According to r2SCAN, Rb₃RuO₃ (space group Cmcm, #63) has an electric field gradient Vzz at Ru of -20.0 ×10²¹ V/m², an asymmetry parameter of the electric field gradient at Ru of 0.45, an absolute value of eQV_zz/h at the ruthenium nucleus of 223 MHz and a max. NQR freq. (Ru) of 64.4 MHz. At the r2SCAN level, SrCuGa (space group P2₁3, #198) shows an electric field gradient Vzz at Sr of -1.03 ×10²¹ V/m², an asymmetry parameter of the electric field gradient at Sr of 0.00, an absolute value of eQV_zz/h at the strontium nucleus of 7.58 MHz, a max. NQR freq. (Sr) of 1.26 MHz, an electric field gradient Vzz at Cu of 4.91 ×10²¹ V/m² and an asymmetry parameter of the electric field gradient at Cu of 0.00. At the r2SCAN+rVV10 level, Sr₂CdBr₆ (space group P3̄, #147) shows an electric field gradient Vzz at Sr of 1.52 ×10²¹ V/m², an asymmetry parameter of the electric field gradient at Sr of 0.00, an absolute value of eQV_zz/h at the strontium nucleus of 11.2 MHz, a max. NQR freq. (Sr) of 1.87 MHz, an electric field gradient Vzz at Cd of 5.07 ×10²¹ V/m² and an asymmetry parameter of the electric field gradient at Cd of 0.00. According to r2SCAN+rVV10, Ba₆AgBi₂I₃ (space group C2/m, #12) has an electric field gradient Vzz at Ag of 12.6 ×10²¹ V/m², an asymmetry parameter of the electric field gradient at Ag of 0.69, an electric field gradient Vzz at Bi of 7.87 ×10²¹ V/m², an asymmetry parameter of the electric field gradient at Bi of 0.91, an absolute value of eQV_zz/h at the bismuth nucleus of 80.3 MHz and a max. NQR freq. (Bi) of 12.4 MHz. According to r2SCAN+rVV10, CsCu₂TaSe₄ (space group Ama2, #40) has an electric field gradient Vzz at Cs of -1.97 ×10²¹ V/m², an asymmetry parameter of the electric field gradient at Cs of 0.75, an absolute value of eQV_zz/h at the cesium nucleus of 0.163 MHz, a max. NQR freq. (Cs) of 0.033 MHz, an electric field gradient Vzz at Ta of -5.64 ×10²¹ V/m² and an asymmetry parameter of the electric field gradient at Ta of 0.05. According to r2SCAN+rVV10, ZnS2O6·6H2O (space group P-1) has an electric field gradient Vzz at Zn of -1.00 ×10²¹ V/m², an asymmetry parameter of the electric field gradient at Zn of 0.43, an absolute value of eQV_zz/h at the zinc nucleus of 2.96 MHz, a max. NQR freq. (Zn) of 0.859 MHz, an electric field gradient Vzz at S of -0.64 ×10²¹ V/m² and an asymmetry parameter of the electric field gradient at S of 0.34. At the r2SCAN level, Ru₂HfSi (space group Cmcm, #63) shows an electric field gradient Vzz at Ru of -8.73 ×10²¹ V/m², an asymmetry parameter of the electric field gradient at Ru of 0.67, an absolute value of eQV_zz/h at the ruthenium nucleus of 97.1 MHz, a max. NQR freq. (Ru) of 27.1 MHz, an electric field gradient Vzz at Hf of 7.87 ×10²¹ V/m² and an asymmetry parameter of the electric field gradient at Hf of 0.68. At the r2SCAN+U level, Rb₂VO(P₂O₇) (space group Pnma, #62) shows an electric field gradient Vzz at V of 8.13 ×10²¹ V/m², an asymmetry parameter of the electric field gradient at V of 0.02, an absolute value of eQV_zz/h at the vanadium nucleus of 10.2 MHz, a max. NQR freq. (V) of 2.19 MHz, an electric field gradient Vzz at P of 5.89 ×10²¹ V/m² and an asymmetry parameter of the electric field gradient at P of 0.74.